{"compound": "Na₂Cu₂ZrS₄(010) surface", "space_group": "No. 12", "system": "thickness t = 5.5 Å", "method": "HSE12s", "electron affinity [eV]": 3.04}